We ran HSE on the (110) surface of AgInSeS [I212121, #24] (S-terminated, with AgIn beneath, from the bulk band edges) and found that its electron affinity χ is 5.0 eV.
When a P dopant on a S site in CdS (cadmium sulphide) [P63mc, #186] (Wyckoff position 2b at (1/3, 2/3, 0.96)) is calculated with r2SCAN+rVV10 with HSE06 band edges, the unpaired electron count at charge +2 is 1, the unpaired electron count at charge +1 is 0.00, the unpaired electron count at charge 0 is 1 and the unpaired electron count at charge -1 is 0.00.
When migration of the Li interstitial in diamond-cubic silicon (singly positive) is calculated with CCSD(T) embedded in RPA+, the barrier to long-range migration in 3D is 0.66 eV.
We ran HSE on the (10-1) surface of SrCa2SnTe4 [P2/m, #10] (CaSnTe2-terminated, with SrCaTe2 beneath, from the bulk band edges) and found that its electron affinity χ is 3.0 eV.
When S on the Sn site in 2H-tin disulfide (at the chemical potential limit most favorable to the defect) is calculated with r2SCAN+rVV10 with HSE06 band edges (remark: further charges may be stable), the formation energy (EF = Eg/2) is 1.77 eV.
When the (100) surface of karrooite (magnesium dititanate) (MgTi2O5-terminated, with MgTi2O5 beneath, from the bulk band edges) is calculated with HSE, the electron affinity χ is 3.2 eV.
We ran r2SCAN+rVV10 with HSE06 band edges on Zn vacancy in CdZn4Te4Se [Imm2] (site 4d at 0 0.4 0.03, in the growth that favours it most) (remark: further charges may be stable) and found that its formation energy in the -1 charge state with the Fermi level at the valence band maximum is 1.99 eV and its formation energy in the -2 charge state with the Fermi level at the valence band maximum is 2.68 eV.
We ran r2SCAN with HSE06 band edges on an O vacancy in Y3ScO6 [Ia-3, #206] and found that its emission linewidth at 300 K for hole capture by the +1 charge state is 0.59 eV.
When the (10-1) surface of Sc2Se2S [C2/m] (ending in Sc2Se2S over Sc2Se2S) is calculated with r²SCAN, the directionally averaged tensile surface stress is 1.1 N/m.
When the (101) surface of chalcopyrite BeSnAs2 [I-42d] (ending in half a plane of As over Sn) is calculated with r²SCAN, the depth of empty surface states below the conduction band minimum is 0.42 eV and the directionally averaged tensile surface stress is 1.9 N/m.
We ran r2SCAN with HSE06 band edges on an As dopant on a Si site in HP3-silicon disulfide and found that its emission linewidth at 300 K for hole capture by the -1 charge state is 0.44 eV.
When a H vacancy in C10H14Cu2I2N4Se2 [P21/c, #14] (Wyckoff position 4e at (0.42, 0.17, 0.08), chemical potentials fixed by the host's decomposition products) is calculated with r2SCAN+rVV10 with HSE06 band edges (remark: further charges may be stable), the formation energy (EF = Eg/2) is 1.50 eV.
We ran r²SCAN on the (001) surface of Ba3IrO7 [P4/mbm, #127] (terminated by half a plane of Ba2O, with 2 O beneath) and found that its Ba surface-atom displacement along the outward normal, referenced to the slab center is -0.26 Å and its O surface-atom displacement along the outward normal, referenced to the slab center is -0.47 Å.
When a random alloy of TiIr1.5Zn1.5 [Pm-3m] is calculated with r²SCAN, the enthalpy of formation is -0.5 eV atom⁻¹.
When chalcopyrite MgSnP2 is calculated with r²SCAN, the enthalpy of formation is -0.4 eV atom⁻¹.
When N on the Si site in Ca5Si2N6 [C2/m, #12] (on the 4i (0.35, 0, 0.93) site) is calculated with DD-RSH-CAM (remark: further charges may be stable), the (+1/−1) level relative to the valence band maximum is 2.20 eV, the (+1/−1) level's depth below the conduction band minimum is 2.16 eV, the (−1/−3) level relative to the valence band maximum is 2.99 eV and the (−1/−3) level's depth below the conduction band minimum is 1.38 eV.
We ran r²SCAN on S on O's site next to interstitial Cu in alpha-quartz SiO2 [P3221] and found that its binding energy for S_O^{0} + Cu_i^{+1} ⇌ (S_O–Cu_i)^{+1} (positive = bound) is 0.50 eV.
When the (110) surface of CdGeN2 (cadmium germanium nitride) [I-42d, #122] (N-terminated, with CdGe beneath, from the bulk band edges) is calculated with r²SCAN, the VBM depth below vacuum is 6.0 eV.
When N on O's site in ZnInGaO4 [Cmcm] (site 8g at 0.24 0.51 0.25) is calculated with r2SCAN with HSE06 band edges, the unpaired electron count at charge 0 is 1 and the unpaired electron count at charge -1 is 0.00.
When a neutral Ru vacancy in Ru5Si3 [Pbam, #55] (4g site at (0.16, 0.27, 0), under Ru-rich conditions) is calculated with r²SCAN, the formation energy E_f is 1.3 eV.
We ran HSE on interstitial H in MgHgSe2 [P-4m2] and found that its (+1/0) level relative to the valence band maximum is 1.50 eV and its (+1/0) level's depth below the conduction band minimum is 0.01 eV.
When a Si dopant on an Al site in Mg2Al2Se5 [P-3m1, #164] (at the chemical potential limit most favorable to the defect) is calculated with r2SCAN+rVV10 with HSE06 band edges, the formation energy in the +1 charge state with the Fermi level at the valence band maximum is 0.16 eV and the formation energy in the -1 charge state with the Fermi level at the valence band maximum is 2.58 eV.
When a random alloy of Fe0.75Al0.25F3 [R-3c] is calculated with r2SCAN+U, the E_mix is 9.4 meV/atom, the enthalpic interaction parameter is 0.200 eV per shared site, the net spin magnetization is 0.00 μB per atom, the crystal density is 3.59 g cm⁻³ and the volume in excess of the Vegard's law prediction is -0.6 %.
We ran r²SCAN on the (10-10) surface of C14 Laves phase NbCo2 (Nb2Co-terminated, with 2 Co beneath) and found that its surface energy γ is 2.6 J m⁻².